## YTeS [Immm]
r2SCAN+rVV10 results
permittivity at 633 nm (ε1): 3.4
permittivity at 633 nm (ε2): 1.2

## SnC2O4 [#15]
r2SCAN+rVV10 results
mean Bader charge (Sn): 1.51 e
mean Bader charge (C): 1.75 e
mean Bader charge (O): -1.25 e

## Sc8MnZn2 [#12]
r²SCAN results
remark: metallic, and in good metals electrons carry most of the heat
bulk over shear modulus: 2.04
longitudinal sound speed: 5.18 km/s
transverse sound speed: 2.82 km/s
mean sound speed: 3.15 km/s
Debye temperature: 338 K
minimum lattice thermal conductivity: 0.78 W/(m K)

## FrPbF3 [#161]
HSE results
calculated band gap: 4.47 eV

## Hf2Mn3Ni [#166]
r²SCAN results
shear modulus: 92.4 GPa
Young's modulus: 218 GPa
Poisson ratio: 0.18
density: 10.4 g/cm³
hydrostatic bulk modulus: 113 GPa
universal anisotropy index: 0.11

## CaMgHgF6 [#102]
r2SCAN+SOC results
valence spin splitting: 6 meV
valence spin splitting coefficient α: 0.12 eV Å
conduction spin splitting: 0.00 meV

## GdZnAl [#194]
r²SCAN results
states at the Fermi level: 0.44 per eV per atom

## Sr2IrPt3Sb4 [P-4m2]
r²SCAN results
permittivity at 633 nm (ε1): -3.0
permittivity at 633 nm (ε2): 12

## Sc2ZrF11 [Ibam]
r²SCAN results
formation energy: -3.81 eV per atom

## Ra3CdGe2O8 [#164]
r²SCAN results
field gradient Vzz (Cd): -2.98 ×10²¹ V/m²
field gradient's asymmetry (Cd): 0.00
field gradient Vzz (Ge): -6.64 ×10²¹ V/m²
field gradient's asymmetry (Ge): 0.00
quadrupole coupling size (Ge): 31.5 MHz
highest NQR line (Ge): 5.25 MHz

## Zr6TiBi2 [#189]
r²SCAN results
mean Bader basin volume (Zr): 19.9 Å³
mean Bader basin volume (Ti): 22.0 Å³
mean Bader basin volume (Bi): 33.6 Å³

## Y3Mg2C [#65]
r²SCAN results
permittivity at 633 nm (ε1): -4.0
permittivity at 633 nm (ε2): 14